Formula & Space group & Method & U magnetic moment [Bohr magnetons] & Pt magnetic moment [Bohr magnetons] & C magnetic moment [Bohr magnetons] \\
\hline
U$_{2}$PtC$_{2}$ & I4/mmm & r²SCAN & 1.32 & -0.09 & -0.13 \\